Calculated properties

r2SCANh run on Hf₇Sn₃O₂₀ [Pc, no. 7] finished: calculated least direct gap = 4.62 eV, density = 9.21 g/cm³, energy above competing phases = 37 meV/atom
r2SCAN+rVV10 run on PaI3 [P63/mmc] finished: net magnetic moment = 0.00 μB per atom
r2SCAN+rVV10 run on ThI₂F₂ [I4̄2d, no. 122] finished: density = 6.66 g/cm³, energy above competing phases = 89 meV/atom, cohesive energy = 5.04 eV/atom
r2SCANh run on RbLiZnCl₄ [I4̄, no. 82] finished: formation energy = -1.88 eV per atom
DFT-HSE06 run on ordered Cs₀.₅K₀.₅O [P6̄2m, no. 189] finished: calculated band gap = 3.96 eV
r2SCAN+rVV10 run on Rb2MnCl4F2 [I4/mmm] finished: volume = 23.6 Å³ per atom
DFT-r2SCAN run on SrGd₂Se₄ [Fd3̄m, no. 227] finished: net magnetic moment = 0.00 μB per atom
DFT-r2SCAN run on ZrTiTaB₆ [P6̄m2, no. 187] finished: volume = 9.3 Å³ per atom
DFT-r2SCAN run on LuPuO4 [P4/mmm] finished: formation energy = -3.45 eV per atom
r2SCAN+U fit to orders run on Mn₃O₄ (trimanganese tetroxide) [I4₁/amd, no. 141], transition: Néel finished: Curie-Weiss temperature by the fit to orders = -233 K [experiment: Curie-Weiss temperature = -530 K]
DD-r2SCANH with spin-orbit coupling run on CsPbBiBr₆ [P312, no. 149] finished: calculated band gap = 3.98 eV
DFT-PBE run on SrZn₂Sb₂ [P3̄m1, no. 164] finished: net magnetic moment = 0.00 μB per atom
DFT-r2SCAN run on D022 MoNi₃ finished: shear modulus = 102 GPa, Young's modulus = 269 GPa
DFT-r2SCAN run on Li₃Ni₄Ge₂ [P3̄m1, no. 164], element: Li finished: binding energy of the loosest Li atom = 0.64 eV, voltage for the loosest Li atom = 0.64 V, volume that the loosest Li atom takes up = 1.0 Å³
r2SCAN+rVV10 run on IrTeBr [P6₃mc, no. 186] finished: density = 8.69 g/cm³, cohesive energy = 4.17 eV/atom
r2SCAN+U run on VReBr₆ [R3, no. 146] finished: largest atomic moment = 2.52 μB, magnetisation = 0.00 T, lead of parallel spins over the best other order = -19 meV per magnetic atom
DFT-r2SCAN run on ScAu₂ [I4/mmm, no. 139], no spin finished: shear modulus = 52 GPa, Young's modulus = 137 GPa
HSEsol run on MgPo [P63mc] finished: calculated least direct gap = 1.80 eV, density = 5.37 g/cm³, energy above competing phases = -348 meV/atom [experiment: MgPo (NiAs type, P63/mmc): density = 6.7 g/cm³ (calculated from lattice parameters)]
DFT-HSE06 run on CsVTe2 [C2/c] finished: calculated least direct gap = 0.82 eV
DFT-r2SCAN run on U₂MnC₃ [Immm, no. 71] finished: formation energy = -0.26 eV per atom
DFT-PBE run on Heusler LuPd₂In finished: formation energy = -0.82 eV per atom
DFT-r2SCAN run on Li₂BeF₄ (lithium tetrafluoroberyllate) [Fd3̄m, no. 227], metal: Li finished: reduction limit against Li = 1.03 V, capacity for Li of the first step of reduction = 542 mAh/g, oxidation limit against Li = 6.40 V, capacity for Li of the first step of oxidation = 271 mAh/g
DFT-PBE run on Hf₇O₈N₄ [P1̄, no. 2] finished: volume = 12.3 Å³ per atom
r2SCAN+rVV10 run on Ba₂Ca(BO₃)₂ [C2/m, no. 12] finished: formation energy = -3.15 eV per atom